{"formula": "InGaZnO4 in the amorphous state", "case": "O atom (bonded to 4 In; 3.36 Å from the defect) at interstitial H (charge -1; as a hydroxyl; nearest metals Zn at 2.3 Å, In at 2.4 Å, Zn at 2.4 Å, Zn at 2.5 Å and Zn at 2.8 Å)", "xc": "r²SCAN", "remark": "not checked against measurements; a learned potential made the glass; it may ionize in a larger cell; metals trap two of the electrons, and in HSE06 such forms are almost never as stable as charge +1; includes a lasting rearrangement of the glass; without the cell's charged background, about 0.2 eV higher per unit of positive charge; with the core hole its sign may differ", "initial-state O 1s core-level binding energy shift relative to the O average in the defect-free film [eV]": -0.14, "ΔEB(O 1s, initial state) with respect to the same site in the defect-free cell [eV]": 0.22}